First-principles data

| formula | space group | case | method | RPA-corrected selenium vacancy formation energy [eV] |
|---|---|---|---|---|
| Rh3InSnSe2 | R-3m, rhombohedral | neutral Se vacancy (VSe) | r2SCAN+rVV10 with the RPA's correction | 2.71 |